Computed values

Q: What does HSE06 give for PtPd6Ag [P4/mmm, no. 123]?
A: The density of states within about 0.4 eV of the Fermi level is 1.091 states/eV per atom.

Task: estimate the GAM result for a substitutional Ti impurity at the Hf site (Ti(Hf)) in HfZr2MoN4 [P3m1, no. 156] (1-in-4 replacement).
Answer: density of states within about 0.4 eV of the Fermi level 0.536 states/eV per atom

Task: estimate the HSE06 result for a neutral Ga vacancy in V3GaN [Cmcm] (30-atom cell).
Answer: density of states within about 0.4 eV of the Fermi level 0.505 states/eV per atom

Task: estimate the PBEsol result for a neutral N vacancy (site 2 of 3) in ZrTi7N8 [Cmmm] (32-atom cell).
Answer: density of states within about 0.4 eV of the Fermi level 0.413 states/eV per atom

Q: What does HSE06 give for Nb5Te4 [I4/m, no. 87]?
A: The density of states within about 0.4 eV of the Fermi level is 0.476 states/eV per atom.

Q: What does HSE06+D3(BJ) give for a substitutional Br impurity at the Se site (Br(Se)) (site 4 of 4) in ordered PtS0.2Se0.8Te [P3m1, no. 156] (1-in-12 replacement)?
A: The density of states within about 0.4 eV of the Fermi level is 0.295 states/eV per atom.

Task: estimate the LDA result for TiVNi2Ge4 [I4/mmm, no. 139].
Answer: density of states within about 0.4 eV of the Fermi level 0.734 states/eV per atom

Task: estimate the r2SCAN+SOC result for a substitutional Cu impurity at the Rh site (Cu(Rh)) (site 2 of 2) in NbRh [P2/m, no. 10] (1-in-12 replacement).
Answer: density of states within about 0.4 eV of the Fermi level 0.878 states/eV per atom

Q: What does r2SCAN give for Mg4Zr4Cu3AgIn4 [P-43m, no. 215] (remark: doubtful)?
A: The density of states within about 0.4 eV of the Fermi level is 0.476 states/eV per atom.

Q: What does GAM give for NiAs-type titanium monoselenide [P6_3/mmc, no. 194]?
A: The density of states within about 0.4 eV of the Fermi level is 0.561 states/eV per atom.

Q: What does HSE06 give for Ga substituting for Ta in L12 TaCo3 [Pm-3m] (1 in 8)?
A: The density of states within about 0.4 eV of the Fermi level is 0.285 states/eV per atom.

Task: estimate the PBEsol result for a substitutional S impurity at the N site (S(N)) (site 3 of 7) in V2W6CN7 [P3m1, no. 156] (14.3% S-doped).
Answer: density of states within about 0.4 eV of the Fermi level 0.432 states/eV per atom

Task: estimate the r2SCAN+rVV10 result for Bi substituting for Nb (4-fold site) in Nb5Si3 [Fmmm] (1 in 20).
Answer: density of states within about 0.4 eV of the Fermi level 0.463 states/eV per atom

Task: estimate the r2SCAN result for In6Al7 [R-3m, no. 166].
Answer: density of states within about 0.4 eV of the Fermi level 0.379 states/eV per atom

Q: What does r2SCAN give for a neutral C interstitial defect (C(i)) in Hf5Ge3N [P6_3/mcm, no. 193] (36-atom host supercell)?
A: The density of states within about 0.4 eV of the Fermi level is 0.351 states/eV per atom.

Task: estimate the HSE06 result for a neutral H interstitial in CeO [Fm-3m] (32-atom cell).
Answer: density of states within about 0.4 eV of the Fermi level 0.515 states/eV per atom

Q: What does r2SCAN+rVV10 give for a substitutional H impurity at the N site (H(N)) in cubic zirconium nitride (1-in-16 replacement)?
A: The density of states within about 0.4 eV of the Fermi level is 0.306 states/eV per atom.

Q: What does vdW-DF-cx give for HfSeTe [Cm, no. 8]?
A: The density of states within about 0.4 eV of the Fermi level is 0.196 states/eV per atom.

Task: estimate the r2SCAN result for a substitutional Pt impurity at the Ni site (Pt(Ni)) in RhNiSi2 [P4mm, no. 99] (1-in-8 replacement).
Answer: density of states within about 0.4 eV of the Fermi level 0.347 states/eV per atom

Task: estimate the r2SCAN result for a neutral Mo vacancy (V(Mo)) in MoIrCo3Ni3 [P-4m2, no. 115] (32-atom host supercell).
Answer: density of states within about 0.4 eV of the Fermi level 0.971 states/eV per atom, spin polarisation near the Fermi level -23.11 %, net spin moment of the cell 27.38 μB and largest spin moment on one atom 1.963 μB

Task: estimate the PBEsol result for Ta6Ru7 [R-3m, no. 166].
Answer: density of states within about 0.4 eV of the Fermi level 1.125 states/eV per atom

Task: estimate the r2SCAN+SOC result for Ge substituting for Bi in Ba3BiO [Pm-3m] (1 in 8) (remark: doubtful).
Answer: density of states within about 0.4 eV of the Fermi level 0.564 states/eV per atom

Q: What does r2SCAN give for Ba3Ta4O12 [Im-3m, no. 229]?
A: The density of states within about 0.4 eV of the Fermi level is 0.178 states/eV per atom.

Task: estimate the rVV10 result for CePd2Al2In6 [C2/m, no. 12].
Answer: density of states within about 0.4 eV of the Fermi level 0.680 states/eV per atom, spin polarisation near the Fermi level 44.94 % and largest spin moment on one atom 0.927 μB